zinc-blende gallium phosphide, vacancy–H complex (V_P–H_i), charge -1, spin 1/2, about Cs symmetry, nucleus: Ga with 4 P at 2.35 to 2.37 Å, 3.97 Å from the atom with the most spin
functional: DD-PBE0 on HSE06 geometries
remark: the isotropic part lacks core polarization
A_iso(⁶⁹Ga): 143 MHz
⁶⁹Ga anisotropic hyperfine parameter b (A∥ = a + 2b): 6.83 MHz

wurtzite gallium nitride (P6_3mc), Mg–P complex (MgGa–PN), charge 0, spin 1/2, about C3v symmetry, nucleus: Ga with 3 N at 1.92 to 1.95 Å and 1 P at 2.23 Å, 2.23 Å from the atom with the most spin, mean of 3 alike
functional: DD-PBE0 on HSE06 geometries
remark: the isotropic part lacks core polarization
A_iso(⁶⁹Ga): -41.3 MHz
⁶⁹Ga anisotropic hyperfine parameter b (A∥ = a + 2b): 3.48 MHz

beta-gallium(III) oxide (C2/m), Ge–Zn complex (GeGa–ZnGa), charge +1, spin 1/2, on the Ga site with 4 O at a mean 1.84 Å and the Ga site with 4 O at a mean 1.84 Å, about C1 symmetry, nucleus: Ga with 6 O at 1.93 to 2.07 Å, 2.03 Å from the atom with the most spin
functional: PBEsol on HSE06 geometries
remark: the isotropic part lacks core polarization
A_iso(⁶⁹Ga): -42.1 MHz
⁶⁹Ga anisotropic hyperfine parameter b (A∥ = a + 2b): -0.24 MHz